intermediate in the aqueous cleavage of the Si-O bond of Si(OH)3-OB(OH)3⁻ (a cluster model of borosilicate glass) by OH⁻ with N(CH3)4⁺, 3 further explicit waters, etchant at 1 mol/L, its parts already together, associative path; at this point: adduct
functional: ωB97M-V/SMD//B3LYP-D4
WBI of the Si–O bond to the leaving group: 0.71
IAO-derived charge of the silicon center: 1.84 e
IAO charge on the leaving O: -0.91 e

the first intermediate in the aqueous cleavage of the Si-O bond of Si(CH3)(OH)2-OSi(OH)3 (a cluster model of a low-k organosilicate) by HF2⁻, 3 further explicit waters, etchant at 1 mol/L, associative path; at this point: adduct
functional: ωB97M-V/SMD//B3LYP-D4
WBI of the Si–O bond to the leaving group: 0.43
Si–F Wiberg index for the newly created bond: 0.47

second intermediate in the aqueous cleavage of the Si-O bond of Si(OSi(OH)3)F2-OSi(OH)3 (a cluster model of SiO2) by water (helped by H3PO4), 3 further explicit waters, etchant at 1 mol/L, associative path; at this point: adduct
functional: ωB97M-V/SMD//B3LYP-D4
WBI of the Si–O bond to the leaving group: 0.49
IAO-derived charge of the silicon center: 1.97 e
IAO charge on the leaving O: -0.99 e

second transition state in the aqueous cleavage of the Si-O bond of Si(OH)2F-OH by H2F3⁻, 3 further explicit waters, etchant at 1 mol/L, associative path; at this point: 3 H transfers
functional: ωB97M-V/SMD//B3LYP-D4
WBI of the Si–O bond to the leaving group: 0.58
IAO-derived charge of the silicon center: 1.97 e
IAO charge on the leaving O: -0.78 e